DFT results

monoclinic ordered Si0.75Ge0.25N (space group Pm) was studied in LDA, where its hole conductivity effective mass (directional harmonic mean) equals 0.413 m_e.

Within r2SCAN-L, Ga2SiS (space group I-42d) (remark: doubtful) is found to have a hole conductivity effective mass (directional harmonic mean) of 0.479 m_e.

ZrPbO4 (space group I-4m2) was studied in AK13 (remark: doubtful), where its hole conductivity effective mass (directional harmonic mean) equals 1.433 m_e.

Within PBEsol, trigonal Rb2YScS4 (space group P-3m1) is found to have a hole conductivity effective mass (directional harmonic mean) of 0.622 m_e, a GH of 29.59 GPa, a modulus of elasticity (Hill average) of 73.79 GPa, a C11 of 88.34 GPa and a C12 of 30.39 GPa.

Within TASK, tetragonal Rb2AsCl5 (space group I4mm) (remark: doubtful) is found to have a hole conductivity effective mass (directional harmonic mean) of 2.876 m_e.

Within r2SCAN+SOC, triclinic Al7P4Sb2As (space group P1) is found to have a hole conductivity effective mass (directional harmonic mean) of 0.378 m_e and a ΔH_mix relative to Al7P4Sb3 (R3) and Al7P4As3 (R3) of 5.596 meV atom⁻¹.

Within PBEsol, Y2SSe2 (space group Immm) is found to have a hole conductivity effective mass (directional harmonic mean) of 0.385 m_e, a GH of 25.93 GPa, a modulus of elasticity (Hill average) of 65.81 GPa, a VRH Poisson's ratio of 0.269 and a longitudinal wave speed cL in a polycrystal of 4.246 km s⁻¹.

vacancy-ordered double perovskite Cs2TeBr6 (space group Fm-3m) was studied in PBEsol+D3(BJ), where its hole conductivity effective mass (directional harmonic mean) equals 1.095 m_e.